Computed values

(001) MnP-type CrP surface, 8.8 Å film by DFT-LDA (remark: doubtful) → density of states within about 0.2 eV of the Fermi level 1.109 states/eV per atom
NbWS4 in Cm, sheet, 2 layers by DFT (PBE) → density of states within about 0.2 eV of the Fermi level 0.481 states/eV per atom
(11-20) Hf3ZrCN3 surface in #160, 4.9 Å film by DFT (PBE) → density of states within about 0.2 eV of the Fermi level 0.542 states/eV per atom
TiTaC2 in R-3m, (10-10) surface, 3.6 Å film by DFT (PBE) → density of states within about 0.2 eV of the Fermi level 0.369 states/eV per atom